Simulation summary

Within r2SCAN meta-GGA, an O atom (bonded to 1 In and 2 Ga at 1.84 to 2.08 Å) in amorphous In-Ga-Zn-O (In:Ga:Zn = 3:2:1) (sample 3, generated by quenching, no defect introduced) (remark: such values missed their lab check; a learned potential made the glass) is found to have a ¹⁷O C_Q of 4.06 MHz and an EFG asymmetry parameter η of 0.04. an iridium adatom on hafnium (0001) was studied in r²SCAN+rVV10 (remark: this method missed its lab check on metal adatoms; the program warned about an electronic state; the slab's magnetism may be an artefact), where its energy of adsorption from the free atom (negative for stable adsorption) equals -8.484 eV. Within HSE06 hybrid DFT, an O vacancy near the interface of HfO2/SiO2 on Si(001) (model 2) (2.6 Å into the amorphous SiO2 from interface 1, the upper (001) face of Si against SiO2, total charge 0, reaction: Si-Si + H2O → Si-OH + H-Si) (remark: one path at one site in one model; may include a change elsewhere in the stack; not checked against measurements) is found to have an initial-state energy relative to the isolated neutral site and gas-phase H<sub>2</sub>O of -0.05 eV, a ΔE<sub>TS</sub> vs. neutral site + H<sub>2</sub>O(g) of 0.86 eV and a ΔE<sub>FS</sub> vs. neutral site + H<sub>2</sub>O(g) of -2.52 eV. InAlP<sub>2</sub> in the P-4m2 structure with 12.5% C occupancy of the Al sublattice (1.4×10²¹ cm⁻³) (ordered alloy, periodic neutral dopants, undoped r2SCAN lattice, site symmetry m, no SOC) was studied in LAK on r²SCAN geometries (remark: not checked against measurements; another form is close in energy, and other methods may prefer it; the valence band edge is ill-defined), where its computed centroid of the lowest majority-spin in-gap impurity band above the VBM equals 0.58 eV, its computed bottom of the lowest majority-spin impurity band in the gap, above the valence band edge equals 0.45 eV, its computed upper edge of the lowest impurity band for majority spin in the forbidden gap relative to the valence-band top equals 0.68 eV, its occupied fraction of the lowest majority-spin defect band in the energy gap equals 100 %, its C weight of the lowest majority-spin impurity band in the band gap equals 30 % and its C-neighbor fraction of the lowest majority-spin IB in the gap equals 29 %. a Pca2_1 Hf<sub>0.5</sub>Zr<sub>0.5</sub>O<sub>2</sub> (101) slab in vacuum (8 cation layers) (polarization along the c axis, alternating Hf/Zr layers, coverage of 3 HCl per 37 Å² on each surface) was studied in r²SCAN+rVV10 (remark: not checked against measurements; it may have no barrier to the lower form; sensitive to the arrangement of H; only metastable; the k-mesh can miss a band edge), where its electron affinity (EA) based on the bulk conduction band edge, on the face with positive polarisation charge equals 4.02 eV and its E<sub>ea</sub> relative to the bulk conduction-band edge (negatively polarised face) equals 4.51 eV. Within PBEsol on r²SCAN geometries, one impact of a neutral 25 eV Kr atom on F-modified Si(100) (13.5 F nm⁻² added to the bare p(2×2) buckled-dimer reconstruction) (normal incidence, impact parameter 0.72 Å to F (1.0 Å above the top) and 1.81 Å to Si (0.2 Å below the top), slab at 0 K) (remark: not checked against measurements; a longer run might end differently; one trajectory, not a mean) is found to have a permanent energy change of the relaxed substrate and any sputtered or scattered species at rest, referenced to the unbombarded substrate and free projectile of 1.79 eV. gaseous Si(GeH3)(NMe2)3 (name: tris(dimethylamino)(germyl)silane) was studied in binary-encounter-Bethe (BEB) theory on Hartree-Fock orbitals with an ωB97M-V threshold (remark: not checked against measurements), where its electron energy at the peak of the ionisation cross section equals 73 eV. Within r²SCAN ΔSCF, an In atom (with a share of the trapped electrons; neighbours O at 2.14, 2.14, 2.14 and 2.61 Å; nearest metal In at 2.86 Å; 1.62 Å from the defect) at an O vacancy with one H 2.6 Å away (charge -1; as H on metal; the missing O was bonded to 2 In and 2 Zn; the metals nearest to the vacant site are In at 1.6 Å, In at 2.0 Å, Zn at 2.2 Å, Zn at 2.3 Å and Ga at 3.4 Å) in low-density amorphous structure of InGaZnO<sub>4</sub> at 5.24 grams per cubic centimetre (remark: not checked against measurements; a learned potential made the glass; metals trap two of the electrons, and in HSE06 such forms are almost never as stable as charge +1; without the cell's charged background, about 0.2 eV higher per unit of positive charge) is found to have an In 3d core-level binding energy shift relative to the In average in the defect-free film of -0.79 eV. Within r2SCAN meta-GGA, an ordered alloy formed by replacing 1 out of every 8 In atoms with Be in indium monophosphide (InP) [#216] (F-43m In<sub>7</sub>BeP<sub>8</sub> cell, zero net charge, (111)[11-2] shear deformation with all other strains free to relax) (remark: on a coarse k-mesh that may miss the band edges) is found to have an energy gap E<sub>g</sub> at the strain where the r2SCAN stress is largest (top of the filled states to bottom of the empty states, vanishing if the solute adds free electrons or holes) of 0.00 eV. Within r²SCAN+rVV10, a short-circuited TiN(111)/Al<sub>0.67</sub>Sc<sub>0.33</sub>N(0001)/TiN(111) capacitor with a wurtzite film and Ti-terminated electrodes (8 cation planes thick, ordered alloy with zigzag chains of the rarer cation, rock-salt TiN strained to fit the film, abrupt single-domain model, polarized from bottom to top, with one N vacancy in the layer of cation plane 5 from the bottom, one per 55 Å², neutral cell) (remark: not checked against measurements; the electrode is strained by up to 5.6%) is found to have a VFE (uncorrected, relative to N<sub>2</sub> at 0 K) of 4.90 eV, a Bader electron transfer from the defect to the bottom electrode atoms of 0.20 and a number of electrons donated by the defect to the top electrode's own atoms (Bader analysis) of -0.02. Within rev-vdW-DF2, atomic F on the Al-terminated θ-CuAl2(001) surface (1.4 F atoms per nm², energetically preferred site) (remark: this method missed its lab check on pure metals; not fully relaxed) is found to have a F adsorption energy relative to gas-phase HF − ½ H<sub>2</sub>, negative when exothermic of -1.77 eV. An ordered monolayer of the thiol C11H22S (R-SH → RS* + H*, R = undec-10-enyl, H* on a surface anion) on pristine (110) surface of rutile SnO<sub>2</sub> (molecules packed at 3.11 per nm², 2 to a cell) was studied in optB88-vdW on rev-vdW-DF2 geometries (remark: not checked against measurements; sensitive to the slab's thickness), where its per-molecule reaction energy ΔE<sub>r</sub> (from the uncoated surface and gaseous reactant, ΔE<sub>r</sub> < 0 favorable) equals -3.01 eV. Within r2SCAN meta-GGA, crystalline BP (F-43m) containing 3.12 O_P impurities per hundred P sites (1.3×10²¹ cm⁻³) (neutral impurities periodically arranged on sites of 3m symmetry, undoped crystal's r2SCAN cell dimensions, no spin-orbit interaction) (remark: not checked against measurements) is found to have a doping-induced energy shift of the lowest VBM sublevel, majority spin of -0.238 eV, a spectral weight of the lowest level of the split valence band edge (majority spin) of 18 %, a doping-induced shift of the second-lowest level of the split valence band edge (majority spin) of -0.127 eV, a VBM spectral weight in the second lowest of its split levels (majority spin) of 62 %, a doping shift of level 3 (counted upward in energy) of the split VBM, majority spin of 0.343 eV and a majority-spin spectral weight of the third-lowest level of the split top of the valence band of 13 %. A C substitutional on O in alpha-aluminum(III) oxide (spin magnetic moments of 1 and 2 μB in charge states +1 and 0, respectively) was studied in HSE06 + one-dimensional multiphonon theory (remark: one charge is never the lowest (negative U); a lower electronic state was found; the carrier changes its orbital on the way; one vibration describes it poorly; from an extrapolated curve; such values missed their lab check badly, and real capture can be far faster), where its direct non-radiative multiphonon capture cross-section for electrons at room temperature, defect initially in charge state +1 equals 3.2e-14 cm², its direct non-radiative multiphonon capture cross-section for electrons at 150 K, defect initially in charge state +1 equals 6.7e-14 cm², its direct non-radiative multiphonon capture cross-section for electrons at 450 K, defect initially in charge state +1 equals 2e-14 cm², its electron capture coefficient C<sub>n</sub> at room temperature by direct multiphonon capture, initial charge state +1 equals 6.1e-07 cm³/s and its E<sub>a</sub> of the electron capture cross section around 300 K, defect initially in charge state +1 equals -0.03 eV. The complex formed by a Si substitutional on As and an As vacancy in cubic gallium monoarsenide (charge +2, Cs symmetry, local vibrational mode: the highest of 3, mainly a stretch of Ga-Si) was studied in RPBE at r²SCAN's lattice, where its harmonic mode frequency ω (64-site supercell, Brillouin zone sampled at one point) equals 424 1/cm. The complex formed by a Hf substitutional on Ge and interstitial H in alpha-quartz germanium(IV) oxide [#152] (charge 0, spin 1/2, about C1 symmetry, nucleus: O with 1 H at 0.98 Å, 1 Hf at 2.02 Å and 1 Ge at 2.18 Å, 2.18 Å from the atom with the most spin) was studied in r²SCAN on HSE06 geometries (remark: this charge is never the stable one), where its ¹⁷O quadrupolar coupling constant C<sub>Q</sub> equals -5.75 MHz and its spin density integrated over the atom's Voronoi cell equals 0.154 electrons. Ta(NtBu)(NEt2)3 adsorbed on a free monolayer of WSe2 (coverage 0.66 per nm², intact) was studied in ωB97M-V//r²SCAN+rVV10 (remark: not checked against measurements), where its ΔE<sub>ads</sub> (negative means binding) equals -1.24 eV. the reaction Ti(CH3)Cp2* → TiCp2* + CH3* on Si/Ti-terminated Ti5Si3(0001) was studied in harmonic transition-state theory on r²SCAN+rVV10//rev-vdW-DF2 (remark: the same calculation in rev-vdW-DF2 missed its lab check on barriers; run without spin, with rev-vdW-DF2's change with spin added; the program warned about an electronic state), where its log₁₀(k_−1/s⁻¹), reverse step, per site with θ = 1 for each reacting adsorbate, T = 300 °C equals -0.8. Within binary-encounter-Bethe (BEB) theory on Hartree-Fock orbitals with an ωB97M-V threshold, gaseous BCl2(OSiH3) (name: dichloro(siloxy)borane) (remark: this method missed its lab check) is found to have a total electron ionization (EI) cross-section maximum of 12.4 Å². A Ga atom (bonded to 4 O; to 6 O without the defect; 2.04 Å from the defect) at an O vacancy (charge +2; the missing O was bonded to 2 In and 1 Ga; nearest metals Ga at 2.0 Å, In at 2.5 Å, In at 3.0 Å, In at 3.2 Å and Ga at 3.4 Å) in In-Ga-O in the amorphous phase (In:Ga at. ratio 3:1) was studied in r2SCAN meta-GGA (remark: such values missed their lab check; a learned potential made the glass; includes a lasting rearrangement of the glass; the sign means little, as η is near 1), where its C_Q (e²qQ/h) of ⁷¹Ga equals -18.6 MHz and its EFG asymmetry parameter η equals 0.90. Within RPBE//r²SCAN+rVV10, a neutral Al atom on In's site in clean (110) face of InP (1.47 nm² surface cell) (remark: r2SCAN+rVV10 missed its lab check) is found to have an E<sub>seg</sub>(6→surface), negative = favourable of 0.33 eV, an E(layer 2) − E(layer 6) of -0.01 eV, an E<sub>seg</sub>(6→3), negative = favourable of -0.02 eV and a segregation energy from the sixth to the fourth atomic layer, negative if favourable of 0.00 eV. Within r²SCAN+rVV10//rev-vdW-DF2, the reaction HCOOH* → COOH* + H* on Rh(211) precovered with 1.7 hfac per nm² (1.78 nm² cell, hfac: hexafluoroacetylacetonate) (remark: the same calculation in rev-vdW-DF2 missed its lab check on clean surfaces' barriers; the layer has a lower arrangement that the search missed; the search may have missed a lower arrangement of the layer; the saddle is mainly another motion than the bond's breaking; the slab's lower magnetic state isn't used; the clean surface's cell may differ in width) is found to have a difference in gas-referenced transition-state energy between the covered and clean surfaces (covered − clean) of 0.25 eV. Within r²SCAN+rVV10, Ir on Al's site in GaAlSb2 [P-4m2] (an ordered alloy) is found to have an iridium Bader net charge at a total defect charge of +1 of -0.68 e. the gas-phase reaction Ta(N(CH<sub>3</sub>)<sub>2</sub>)5 + HI → Ta(N(CH<sub>3</sub>)<sub>2</sub>)4I + HN(CH<sub>3</sub>)<sub>2</sub> was studied in ωB97X-D3(BJ), where its d(Ta–I) of the new bond in the first product equals 2.83 Å, its Mayer bond order of the new Ta-I bond in the first product equals 0.92, its partial atomic charge (Hirshfeld) on Ta in product 1 equals 0.68 e, its length of the new hydrogen–nitrogen bond in the second reaction product equals 1.01 Å and its MBO(H–N) for the new bond in the second product equals 0.98. Within HSE06 hybrid DFT, a Si dangling bond (backed by two O and one Si) with added S near the interface of SiO2 on Si(001) (model 2) (0.9 angstroms inside the SiO<sub>2</sub> (amorphous) from interface 1) (remark: one site in one model; the defect moves or rebonds away from this site; the site was built around H, so may be tight; a lower structure may be missing; the passivant also bonds to other atoms; includes a wider rearrangement of the stack; not checked against measurements) is found to have a passivation reaction energy (negative if exothermic) exchanging atoms with orthorhombic S8 (Fermi level at mid-gap of Si) of 0.00 eV and a ΔE<sub>pass</sub> for H<sub>2</sub>S → H<sub>2</sub> passivation (exothermic < 0), E<sub>F</sub> at midgap of Si of 0.42 eV. Within RPBE//rev-vdW-DF2, CH<sub>2</sub>NH* dissociation to CH<sub>2</sub>* + NH* on NiAl(100)-Al is found to have a forward barrier E<sub>a</sub>,fwd, referenced to the adsorbed reactant of 1.42 eV and a saddle-point energy with respect to the gaseous reactant of -0.72 eV. Within DD-PBE0 on HSE06 geometries, O on N's site next to Si on Al's site in wurtzite AlN [P63mc] (charge +1, spin 1/2, about Cs symmetry, nucleus: Al with 4 N at 1.88 to 1.91 Å, 2.99 Å from the atom with the most spin, mean of 2 alike) (remark: this charge is never the stable one) is found to have a ²⁷Al quadrupolar coupling constant of 3.76 MHz and a spin density integrated over the atom's Voronoi cell of 0.008 electrons. cubic ZnS (F-43m) doped with In on 3.12% of the Zn sites (8.0×10²⁰ cm⁻³) (periodic neutral impurities, r2SCAN lattice of the undoped host, spin-orbit coupling neglected) was studied in LAK on r²SCAN geometries (remark: not checked against measurements), where its computed centre of gravity of the majority-spin impurity band in the band gap above the top of the valence band equals 2.68 eV, its computed onset of the in-gap majority-spin impurity band (VBM set to zero) equals 2.47 eV, its computed upper edge of the majority-spin impurity band in the gap, measured from the valence band maximum equals 2.72 eV, its occupied fraction of the impurity-derived majority-spin gap states equals 100 %, its percentage indium character of the dopant-induced in-gap band in the majority spin channel equals 43 % and its percentage of the dopant-induced majority-spin band in the gap residing on the atoms next to indium equals 46 %. Within HSE06 hybrid DFT, interstitial O near the interface of amorphous HfO2 on amorphous InGa3Zn2O8 (3.4 Å into the amorphous HfO2 from interface 2, bonded to 2 Hf + 1 O at charge +2, bonded to 3 Hf at charge -2) (remark: one site in one model; the defect moves or rebonds away from this site; its depth differs with its charge; this method missed its lab check) is found to have an isotropic 17O hyperfine parameter at the most spin-polarized atom in charge state -1 of -50.5 MHz. Within r²SCAN on HSE06 geometries, a Sc substitutional on Mg in rock-salt magnesium monoxide (charge 0, spin 1/2, about D4h symmetry, nucleus: O with 6 Mg at 2.09 to 2.11 Å, 4.71 Å from the atom with the most spin, mean of 8 alike) (remark: a mean over unlike nuclei or directions; another electronic state than HSE06's; not a gapped ground state in this method) is found to have a ¹⁷O quadrupolar coupling constant C<sub>Q</sub> of 0.11 MHz and a spin density integrated over the atom's Voronoi cell of 0.001 electrons. Within HSE06 hybrid DFT, a Li substitutional on Al in ordered AlSb<sub>0.75</sub>As<sub>0.25</sub> [#215] (alloy with ordered site occupancies) (remark: spin-orbit coupling matters here, and is left out) is found to have a (−/2−) level relative to the valence band maximum of 0.49 eV and a (−/2−) level's depth below the conduction band minimum of 0.94 eV. The complex formed by a Hf substitutional on Zr and a La substitutional on Zr in baddeleyite (zirconium(IV) oxide) (charge 0, spin 1/2, about C1 symmetry, nucleus: Zr with 7 O at 2.03 to 2.33 Å, 3.9 Å from the atom with the most spin) was studied in DD-PBE0 on HSE06 geometries (remark: a lower, rearranged state exists; the isotropic part lacks core polarization), where its b(⁹¹Zr) (axial hf coupling, A∥ = a + 2b) equals -3.51 MHz.